DFT results

tetragonal TiTaO4 [I-4m2, No. 119], (100) facet, 3.9 Å film by DFT (PBE) => surface energy 0.59 J/m²
tetragonal Fe2RhCo [P4/mmm, No. 123], (110) facet, 4.1 Å film by DFT (PBEsol) => surface energy 2.34 J/m²
orthorhombic Pt4GeSi3 [Pmc2_1, No. 26], neutral interstitial silicon (Si_i), 32-atom cell by DFT (PBEsol) => largest shift of a host atom 1.636 Å
tetragonal PtCuAl4 [I422, No. 97], aluminum-site cadmium (Cd_Al), 1 in 16 by DFT-LDA => substitution energy 0.75 eV
rhombohedral Pb2SSe [R-3m, No. 166], (11-20) facet, 8.6 Å film by MACE-MPA-0 (machine-learned potential) => surface energy 0.21 J/m²
ZnSiH6 [Imma], neutral Zn vacancy, 32-atom cell, from the pure elements by DFT (PBE) => defect formation energy 2.72 eV
hexagonal ZnTe [P6_3mc, No. 186], neutral zinc on the tellurium site (Zn_Te) (site 1 of 2), 32-atom cell, Te-rich by DFT (PBEsol) => defect formation energy 4.05 eV
Hf4ZrC5 [R-3m], neutral Zr-on-Hf antisite (site 2 of 2), 30-atom cell, from the pure elements by PET-MAD-S 1.6 (machine-learned potential) => defect formation energy 0.13 eV
trigonal Sn3C2Ge [P3m1, No. 156] by MS2 => density of states within about 0.4 eV of the Fermi level 0.178 states/eV per atom
rhombohedral GeTe, (11-20) facet, 4.2 Å film by HSE06@PBE => electron affinity 3.86 eV [experimental value: GeTe (R3m): electron affinity = 4.2 eV (2e+20 carriers per cm³, from Al-Al2O3-GeTe junction, tunnelling)]
rhombohedral MgZn5O6 [R3, No. 146], neutral oxygen vacancy (V_O) (site 4 of 4), 24-atom cell, from the pure elements by MACE-MPA-0 (machine-learned potential) => defect formation energy 4.33 eV
trigonal Si2CGe [P3m1, No. 156] by PET-MAD-S 1.6 (machine-learned potential) => volume 15.1 Å³ per atom
cubic SrCd3F8 [Pm-3m, No. 221] by DFT (PBEsol) => mean electron mass 0.42 electron masses
AlB2-type TiB2 [P6/mmm], (11-20) surface, 10.6 Å film by DFT (PBEsol) => mean distance to the nearest neighbour 1.929 Å, distance between the film's outermost nuclei 9.074 Å, shortest distance between two atoms 1.687 Å
SnSeS, thin (110)-oriented layer, about 8 Å thick ({100} on the underlying cubic axes) by DFT (PBEsol) => lattice constant a 7.482 Å, lattice constant b 7.482 Å, mean distance to the nearest neighbour 2.557 Å, height between the outermost atoms 5.956 Å
MnPdGe, (10-10) film, about 10 Å thick, with Pt for the outermost Pd by RPBE => work function 4.53 eV
trigonal SnZrS4 [P3m1, No. 156] by PBE+D3(BJ) => calculated widest gap near the Fermi level 0.902 eV, calculated gap between filled and empty levels 0.902 eV
B8 MgTe, (10-10) facet, 11.0 Å film by DFT-LDA => surface energy 0.57 J/m²
CuAu-I-type Ga2AsSb by PET-MAD-S 1.6 (machine-learned potential) => highest zone-centre vibration of the computed cell 245.1 cm⁻¹
cubic Y4InCu3 [Im-3m, No. 229] by r2SCAN meta-GGA => energy of formation -0.29 eV per atom
A-type Y2O3, (0001) facet, 5.9 Å film by DFT (PBE) => electron affinity 2.50 eV [experimental value: Y2O3 (Ia-3): electron affinity = 1.84 eV]
SrNi2As2 [I4/mmm], (100) surface, 4.2 Å film by DFT (PBE) => work function 4.58 eV
Pt2AuAg [C2/m], (010) surface, 7.0 Å film by DFT (PBEsol) => work function 4.87 eV
HgZn2S2Se [Imm2] by PET-OMAD-S (machine-learned potential) (remark: without LO-TO splitting) => top optical phonon 312 cm⁻¹